Computed values

DFT-HSE06 predicts that a near-interface C dangling-bond defect (three Si neighbors) in the polar-face SiO$_{2}$/4H-SiC stack after substitution of Al for the undercoordinated atom (0.9 Å from the SiO$_{2}$/4H-SiC(000$\bar{1}$) C-face interface (interface 2), on the 4H-SiC side) (remark: one site in one model; its depth differs with its charge; this method missed its lab check) has a Fermi contact coupling of 27Al at the atom carrying the most spin, charge state -1 of 1200.4 MHz.
r2SCAN+rVV10 gives Y/W co-substituted Pca2₁ HfO$_{2}$ (Y on 12.5% of cation sites, W on 6.25% of cation sites) (no applied stress, one SQS realization with cell contents Hf$_{26}$Y$_{4}$W$_{2}$O$_{64}$) (remark: not checked against measurements) a ⟨ε$_{∞}$⟩ of 4.78.
r2SCAN+rVV10 gives ferroelectric orthorhombic (Pca2_1) Hf$_{0.5}$Zr$_{0.5}$O$_{2}$(001) sandwiched between RuAl(110) electrodes under short-circuit conditions (8 cation planes thick, ordered alloy, CsCl-type RuAl strained to fit the film, abrupt single-domain model, polarization counted from cubic fluorite, with 1 O added for each outermost cation at its top interface, polarized away from the top interface, at the interface that the polarization points away from) (remark: not checked against measurements; an electrode reconstructed) an areal number density of film Hf to electrode Ru contacts of 2.5 per nm², a minimum d(Hf–Ru) across the interface (film Hf, electrode Ru) of 3.02 Å, a mean interfacial bond length between film Hf and electrode Ru of 3.15 Å, an areal number density of film Zr to electrode Ru contacts of 5.0 per nm², a minimum d(Zr–Ru) across the interface (film Zr, electrode Ru) of 3.32 Å and a mean interfacial bond length between film Zr and electrode Ru of 3.47 Å.
binary-encounter-Bethe (BEB) theory on G0W0 levels//ωB97X-D3(BJ) gives gaseous PbCl2 (name: lead dichloride) (remark: not checked against measurements; too low, as an outer core shell is left out) a total electron-impact ionization cross section at 12 eV of 0.505 Å², a total electron-impact ionization cross section at 15 eV of 2.61 Å², a total electron-impact ionization cross section at 20 eV of 5.60 Å², a total electron-impact ionization cross section at 30 eV of 9.19 Å², a total electron-impact ionization cross section at 50 eV of 11.5 Å² and a total electron-impact ionization cross section at 70 eV of 11.5 Å².
ωB97M-V/SMD//B3LYP-D4 gives the fourth intermediate in the aqueous cleavage of the Si-O bond of Si(NH2)2(OH)-OSiH3 (a cluster model of silicon oxynitride) by HF with HCl (3 further explicit waters, etchant at 1 mol/L, its parts already together, associative path; at this point: adduct) a WBI(Si–O_leaving) of 0.59, a central Si atomic charge (IAO) of 1.85 e, an IAO partial charge of the leaving oxygen atom of -1.04 e and a Si–F Wiberg index for the newly created bond of 0.51.
RPBE//r2SCAN+rVV10 gives the ligand transfer Cl* + Hdmae → dmae* + HCl (dmae = 2-dimethylaminoethoxide), which hands dmae to a top Mg atom (originally bonded to 5 Cl) on (10$\bar{1}$4) MgCl$_{2}$ (1.56 nm² slab cell) (remark: not checked against measurements; the product has a lower form) an energy of reaction between the separated reactants and the separated products of 0.20 eV and an energy of the desorbed gaseous product relative to its adsorbed state of -0.03 eV.
r2SCAN with HSE06 band edges gives interstitial Ni in rhombohedral BaTiO3 (space group R3m) (with the pure elements as reservoirs) (remark: a lower state may be missing; not checked against measurements) a defect formation enthalpy with the Fermi energy at midgap of 1.71 eV and a ground-state defect charge for E$_{F}$ − E$_{V}$ = E$_{g}$/2 of 2 e.
LAK on r2SCAN geometries predicts that a Ga atom (bonded to 4 O; to 5 O without the defect; 2.18 Å from the defect) at an O vacancy (charge +2; the missing O was bonded to 1 In, 1 Ga and 2 Zn; nearest metals Zn at 1.9 Å, Ga at 2.2 Å, In at 2.6 Å, Zn at 2.7 Å and Zn at 3.0 Å) in a-InGaZnO$_{4}$ (low density, 4.75 g/cc) (remark: such values missed their lab check; a learned potential made the glass; includes a lasting rearrangement of the glass) has a ⁷¹Ga quadrupole coupling constant (C_Q) of 22.0 MHz.